Calculated properties

rhombohedral LiLaSe2 in R-3m, no. 166 was studied in MACE-MPA-0+D3(BJ) (machine-learned potential) (remark: without LO-TO splitting), where its maximum zone-center phonon frequency (no LO-TO splitting) equals 257 cm^-1. cubic InI in Fm-3m, no. 225 was studied in hybrid DFT (HSE06), where its ρ_calc equals 4.616 g/cm^3, its average nearest-neighbor distance equals 3.516 Å, its cell length a equals 7.032 Å and its mean I-site bond distance (CN = 6) equals 3.516 Å. In experiments on InI (Cmcm), the density is 5.32 g/cm³. trigonal Se (uniaxial [11-20] strain of +3%) was studied in vdW-DF2, where its effective mass of electrons equals 0.21 m_0. In2GaBP4 in Amm2 was studied in PET-OMat-S+D3(BJ) (machine-learned potential), where its energy relative to the Pmm2 ordering equals -19.38 meV per atom. Within PBEsol+D3, BiSbS3 in C2/m (on the lattice of BiSbSe3) is found to have a theoretical direct gap Eg,dir of 0.793 eV. Within MACE-MPA-0 (machine-learned potential), orthorhombic Cd3SnSe3Te in Amm2, no. 38 is found to have a ΔHf of -0.42 eV/atom. Within DD-RSH-CAM, trigonal TlNiInF6 in P312, no. 149 (same cell size and shape as TlNiGaF6) is found to have a maximum atom-resolved spin moment of 1.854 μ_B. monoclinic MnNb4 in C2/m, no. 12 was studied in GAM, where its electronic density of states near the Fermi level (within about 0.2 eV) equals 0.930 states/eV per atom. tetragonal TaMnGa in I4mm, no. 107 was studied in MACE-MPA-0 (machine-learned potential) (remark: doubtful: it relaxed to a cell whose proportions differ from the given one's by over 8%), where its cell volume per atom equals 14.4 A^3/atom. Within RPA@PBEsol, CoCuP in F-43m (remark: doubtful: it includes the strain energy of another functional's geometry) is found to have a ΔHf of -0.11 eV/atom. Within mBEEF, tetragonal Hf2OCl5 in I4/mmm, no. 139 is found to have an electronic density of states near the Fermi level (within about 0.2 eV) of 0.329 states/eV per atom. Within hybrid DFT (HSE06), TiGe2O6 in P-31m (remark: doubtful: it includes the strain energy of another functional's geometry) is found to have a ΔHf of -2.17 eV/atom.